Computed values

parallel bilayer of HfS2 on ZrS2 in AbC CaB stacking, stacking sequence read from the bottom up, capital letters denote anions, lattice-matched by strain
functional: optB86b-vdW
remark: not checked against measurements; sensitive to the choice of valence shells
energy difference ΔE from the AbC AbC configuration: 75.34 meV per unit cell
perpendicular distance between facing atomic planes of neighbouring layers: 3.474 angstrom